DFT results

## wurtzite-derived Mg2PN3, start: r²SCAN
G₀W₀@r2SCAN results
min. Eg^dir (G0W0, r2SCAN start): 6.60 eV
G₀W₀/r²SCAN gap difference Eg(direct) − Eg(fundamental): 0.77 eV

## Rb2TeSe4 (space group C2/m)
HSE06 results
theoretical energy band gap: 1.71 eV

## Mg3NiRh2 (space group Cmmm), (131) surface, no spin
r2SCAN results
surface energy γ: 1.65 J m-2

## BiSn3In (space group #11)
r2SCAN+rVV10 results
specific surface energy of the easiest face in its most favourable termination: 0.42 J m-2
work function of the most stable termination of the lowest-energy surface: 4.16 eV

## Ni3Sc2P4 (space group #64)
r2SCAN results
shear modulus of elasticity: 61 GPa
E: 159 GPa

## AlGa10ZnZr4 (space group #25)
r2SCAN+rVV10 results
incompressibility: 111 GPa

## distrontium nitride (space group #166), (0001)-oriented surface
r2SCAN+rVV10 results
electron work function: 3.39 eV

## Mg3TiO2(BO3)2 (space group P21/m)
r2SCAN results
shear modulus of elasticity: 51 GPa
E: 135 GPa

## HfK4Te4 (space group #137)
HSE06 results
theoretical energy band gap: 3.19 eV

## A-site-ordered perovskite V4Pd3CaO12, (310)-oriented surface
r2SCAN results
surface energy γ: 0.84 J m-2

## WO9S2 (space group #14)
HSE06 results
theoretical minimum direct band gap: 3.72 eV

## VNi12Ca7O32 (space group #1)
r2SCAN+U results
incompressibility: 136 GPa

## CuAsO4 (space group #15)
PBEsol results
average volume per atom: 13.6 Å^3/atom

## NaCu9Ge4 (space group I4/mcm)
r2SCAN results
net magnetic moment μ: 0.00 μB per atom

## BaAg3Ga2 (space group P6/mmm)
r2SCAN results
net magnetic moment μ: 0.00 μB per atom

## TbNaSe2 (space group #166), (10-14)-oriented surface
band alignment (HSE06, as a correction to r2SCAN+rVV10) results
remark: about 1.8 eV more on a face of like energy; 4f levels left out
HSE06 conduction band offset relative to GaAs for the most stable surface: 0.94 eV

## Mn6N (space group C2/m), (131) surface
r2SCAN results
remark: on (131), nearest to Mn
dissociative adsorption barrier of gas-phase H2 (r2SCAN): 0.283 eV
DFT-r2SCAN transition-state energy for bond cleavage in H2: 0.28 eV

## Ta2Ba3S7 (space group #139)
r2SCAN results
incompressibility: 77 GPa

## Rb3SrNb4P8O32 (space group #8)
HSE06 results
theoretical minimum direct band gap: 1.07 eV
crystallographic density Dx: 3.21 g/cc

## Y3BBr3 (space group I4132), (100) surface
r2SCAN results
remark: on (100), next to B and Y
H2 dissociated-state energy with the fragments next to each other (r2SCAN meta-GGA): -0.88 eV

## Cu4Dy4K2Se9 (space group #12), V_Cu (q = 0) center, in the copper-rich limit
r2SCAN results
formation enthalpy: 0.21 eV

## Ni2YGe3 (space group #139), (114)-oriented surface, spin polarisation off
r2SCAN results
electron work function: 4.07 eV

## 3R-ScAgO2
HSE06 results
theoretical minimum direct band gap: 4.16 eV

## MgTb2BaO5 (space group #62)
r2SCAN results
remark: 4f moments left out
net magnetic moment μ: 0.00 μB per atom